Simulation summary

## monoclinic Ge$_2$RhY$_2$ (C2/m)
r2SCAN results
remark: metallic, and in good metals electrons carry most of the heat
bulk over shear modulus: 1.80
longitudinal sound speed: 5.08 km/s
transverse sound speed: 2.87 km/s
mean sound speed: 3.19 km/s
Debye temperature: 347 K
minimum lattice thermal conductivity: 0.80 W/(m K)

## rhombohedral Ag$_6$F$_8$Mg (R$\bar{3}$)
r2SCAN results
bulk over shear modulus: 4.50
longitudinal sound speed: 3.88 km/s
transverse sound speed: 1.61 km/s
mean sound speed: 1.82 km/s
Debye temperature: 227 K
minimum lattice thermal conductivity: 0.69 W/(m K)